DFT results

We ran r2SCAN on a Ga atom (bonded to 4 O; 2.94 Å from the defect) at interstitial H (charge -1; as H on metal; nearest metals In at 1.8 Å, Zn at 2.7 Å, Zn at 2.7 Å, Ga at 2.9 Å and Ga at 3.3 Å) in low-density amorphous structure of InGaZnO4 at 5.24 grams per cubic centimetre (remark: such values missed their lab check; a learned potential made the glass; usually not the lowest form at this charge) and found that its quadrupole coupling C_Q of ⁷¹Ga is 19.4 MHz and its field-gradient asymmetry η is 0.68.